Computed values

Formula & Symmetry & Theory & Result \\
\hline
defect chalcopyrite cadmium indium telluride & - & r2SCAN with spin-orbit coupling & share of the conduction edge's spins on one axis in r2SCAN 50 %; overall share of the conduction edge's spins on one axis in r2SCAN 50 %; valley splitting of the valence edge in r2SCAN 0.000 meV \\
Bi2TeSe2 & No. 156 & r2SCAN with spin-orbit coupling & share of the conduction edge's spins on one axis in r2SCAN 50 %; valley splitting of the valence edge in r2SCAN 0.000 meV \\